Simulation summary

ZrSiO4 (I41/amd), +1.5% biaxial strain in the (110) plane by HSE06+BSE → binding energy of the lowest direct exciton 0.893 eV, energy of the lowest bright exciton 5.753 eV, refractive index at 589 nm with excitons 2.046 [experiment: unstrained ZrSiO4 (zircon, I41/amd): refractive index 1.952 (at 589 nm, single value for anisotropic crystal)]
Ba3SrTa2O9 (P-3m1), +2.4% biaxial strain in the (10-10) plane by HSE06+BSE → binding energy of the lowest direct exciton 0.708 eV, energy of the lowest bright exciton 4.495 eV, refractive index at 589 nm with excitons 2.125
CIN (R3m, rhombohedral), under 4 GPa by HSE06+BSE → binding energy of the lowest direct exciton 1.000 eV, energy of the lowest bright exciton 4.482 eV, refractive index at 589 nm with excitons 2.237
Ge3CO8 (P1, triclinic), constrained to the Si3CO8 lattice by HSE06+BSE → binding energy of the lowest direct exciton 1.369 eV, energy of the lowest bright exciton 4.727 eV, refractive index at 589 nm with excitons 1.743